DFT results

Zr(OH)$_3$(OZr(OH)$_3$) + H$_2$O → 2 Zr(OH)$_4$ in water, 1 M in pure H2O, no dissociation, no explicit solvent waters
functional: LC-ωPBE-D3(BJ)/SMD//B3LYP-D4
remark: checked against only a few measurements
Gibbs energy of reaction at 25 °C: 4.0 kJ/mol

Si(001)-2×1 surface without adsorbates, band of the antisymmetric Si-H stretch of SiH3 bonded to Ge (2 modes per cell) at the reacting site after the step SiH4(g) → SiH3* + H* (at neighbouring atoms of two dimers in one row (bare Ge and bare Ge)), computational cell 2.4 nm² in area
functional: rev-vdW-DF2
remark: not checked against measurements; the product may have lower forms
infrared intensity (per cell, field normal to the surface): 9.7 km/mol

Fe substituting for S in free-standing monolayer 2H-MoS$_2$
functional: r2SCAN+rVV10
remark: not checked against measurements
formation energy when neutral (from bcc Fe and α-S): 4.09 eV

Si substituting for Ni at the Σ7 (321)[-111] symmetric tilt grain boundary in CsCl-type NiAl, 3.26 solute atoms per nm²
functional: LAK + Landauer transport
remark: the same calculation in r2SCAN missed its lab check on pure metals' clean boundaries; the solute changed the boundary's structure; may not be converged
specific resistance added to the clean boundary's: 0.208 fΩ m²
specific resistance: 0.998 fΩ m²
mean electron reflection probability: 51.0 %
Landauer conductance per area: 0.5108 ×10¹⁵ S/m²

wurtzite InN, tantalum at an interstitial site
functional: HSE06 + a hydrogenic model with r2SCAN's band mass
remark: an unsure finite-size correction; a lower state may be missing; spin-orbit coupling matters here, and is left out; less sure for a partly filled d or f shell; the guest may have taken a host atom's site; this method missed its lab check
transition level above valence band (+5/+4): 0.55 eV
transition level below conduction band (+5/+4): 0.13 eV

aqueous-phase Si–H bond breaking induced by F⁻ in the SiH(SiH$_3$)$_2$–H cluster representing Si, microsolvated by 4 extra waters, 1 mol/L etchant, associative route
functional: DLPNO-CCSD(T)/CBS//B3LYP-D4 plus ωB97M-V/SMD solvation
remark: this method missed its lab check; the change with temperature is unreliable
log10 of the Eyring rate per bond in s⁻¹ (80 °C, 1 mol/L of etchant): -6.8

polar orthorhombic (Pca21) HfO2 with N on 3.12% of the anion sites and compensating vacancies on 1.56% of the O sites, (001) film at +2% biaxial strain, Hf32O61N2 cell, single domain, axis 1 the long one and 3 along the polarization as counted from fluorite
functional: PBEsol
remark: not checked against measurements
piezoelectric constant d33,f of a clamped film (along its normal): -4.58 pm/V

cleavage of the SiF$_2$–SiH$_3$ bond in gas-phase Si(SiH$_3$)F$_2$
functional: B2GP-PLYP-D3(BJ)//ωB97X-D3(BJ)
remark: not checked against measurements
bond dissociation energy at 0 K: 1.23 eV

Mg solute at the Σ3 (111)[1$\bar{1}$0] STGB in fcc Cu, area per solute atom of 0.66 nm²
functional: r²SCAN
remark: only its sign was checked against measurements
Rice-Wang change in the work of separation per solute atom (negative if embrittling) (solute at its most stable site on either fracture surface): -0.60 eV
change in the work of separation per area (solute at its most stable site on either fracture surface): -0.14 J/m²

clean Mo(110) surface, reaction MoOF4 → MoOF3* + F* at a full inhibitor layer of aniline (bound by aniline → C6H6N* + ½ H2; 2.6 per nm²), 1.54 nm² of surface per supercell
functional: r2SCAN+rVV10
remark: the inhibitors move aside, over an unknown barrier
Bader charge of the reacting F atom at the transition state: -0.74 e

amorphous Al$_2$O$_3$ with an amorphous HfO$_2$ overlayer, Hf atom (bonded to 6 O at 1.99 to 2.61 Å; 3.7 Å from the defect's centre; 0.6 Å into the amorphous HfO2 from the interface) at an O vacancy (charge +1; spin moment 1 μB; 4.1 Å into the amorphous HfO2 from the interface) in a stack
functional: r2SCAN ΔSCF on HSE06 geometries
remark: atoms' shifts narrowly missed their lab check; one small model of the interface; the mean of any spin-split line; includes a wider rearrangement of the stack; includes a move of the unpaired electrons, which photoemission may not show; the frozen core made Hf's shifts 21% too large in test molecules
core-level Hf 4f binding-energy shift (relative to the mean line inside the amorphous HfO2 without the defect): -0.51 eV

Al$_3$Ta (space group I4/mmm, #139), missing aluminum atom, D0_22 phase, 2-fold Wyckoff position with site symmetry 4/mmm
functional: r²SCAN
relaxation volume (108-site supercell): -2.8 Å³

amorphous SiOCN with 11% H (modelled as Si40O40N18C10H14), reaction Si-N + HF → Si-F + H-N of one molecule with one Si-N bond, at one 1.73 Å bond picked for a low transition state, with the attacked Si bonded to 2 O, 1 N and 1 C, and the leaving N to 3 Si at angles of 107° and 135° to the bond
functional: r2SCAN+rVV10
remark: the glass is a bond-switching model
zero-point correction to the energy of the molecule beside the bond before it reacts (relative to the free gas and the empty glass): 0.07 eV

rutile TiO$_2$ (space group P4$_2$/mnm, #136), substitutional silver impurity at the titanium site, spin-polarized, total moment 0 μB at charge state -1 and 1 μB at charge state -2, not the lowest-energy structure but a metastable one at charge state -2
functional: DD-r2SCAN + one-dimensional multiphonon theory with HSE06 coupling
remark: the spin is unsure; a lower electronic state was found; depends on the cell's size; the host also self-traps holes; other routes probably dominate; such values missed their lab check badly, and real capture can be far faster
direct multiphonon capture cross-section at 300 K (hole capture at charge -2): 1.6e-17 cm²

reaction ScCp2Cl* + H* → ScCpCl* + CpH* on Sc/Si-terminated ScSi(010) (axes c < a < b)
functional: r2SCAN+rVV10//rev-vdW-DF2
remark: this method puts whole depositions too far uphill; the program warned about an electronic state
reaction energy (each species adsorbed separately): 1.01 eV

InGaZnO$_4$ (amorphous, low density, 5.24 g/cm³), Zn atom (bonded to 3 O; 3.58 Å from the defect) at interstitial H (charge -1; as a hydroxyl; nearest metals Ga at 2.5 Å, Ga at 2.7 Å, In at 2.7 Å, Ga at 3.3 Å and Zn at 3.3 Å)
functional: LAK on r2SCAN geometries
remark: such values missed their lab check; a learned potential made the glass; metals trap two of the electrons, and in HSE06 such forms are almost never as stable as charge +1; includes a lasting rearrangement of the glass
quadrupole coupling C_Q of ⁶⁷Zn: 54.8 MHz